Nb_Si in silicon-I (charge 0, spin 1/2, about D2d symmetry, nucleus: Nb with 4 Si at 2.51 to 2.52 Å, part of the defect and with the most spin) was studied in DD-PBE0 on HSE06 geometries, where its spin-up minus spin-down electron count in the atom's Voronoi cell equals 0.752 electrons.
V_C in 4H-silicon carbide (4H polytype, charge +1, spin 1/2, on the quasi-cubic site of C, about Cs symmetry, nucleus: Si with 3 C at 1.85 to 1.90 Å, with the most spin) was studied in PBEsol on HSE06 geometries, where its spin-up minus spin-down electron count in the atom's Voronoi cell equals 0.173 electrons.
The V_O–F_O center in monoclinic hafnia (charge -2, spin 1/2, on the O site with 4 Hf at a mean 2.20 Å and the O site with 3 Hf at a mean 2.08 Å, about C1 symmetry, nucleus: Hf with 6 O at 2.06 to 2.27 Å, 3.3 Å from the atom with the most spin) was studied in HSE06, where its spin-up minus spin-down electron count in the atom's Voronoi cell equals 0.079 electrons, its p-projected spin magnetization within the atom's PAW sphere equals 0.001 electrons and its d-orbital spin population in the atom's PAW sphere equals 0.063 electrons.
Within r2SCAN on HSE06 geometries, the Ga_Si–B_Si center in alpha-quartz silica (charge -1, spin 1/2, about C1 symmetry, nucleus: Si with 4 O at 1.60 to 1.63 Å, 3.17 Å from the atom with the most spin) is found to have a spin-up minus spin-down electron count in the atom's Voronoi cell of -0.001 electrons.